[PBE+D4] In2Ga2SSe3 (P3m1) (remark: doubtful: the cell isn't fully relaxed): calculated bandgap energy = 0.4 eV